orthorhombic Ba2Au2Sn in Immm, +1.5% biaxial strain in the (100) plane by MACE-MPA-0 (machine-learned potential) => lowest optical phonon frequency at Γ (imaginary shown as negative) 46.51 cm^-1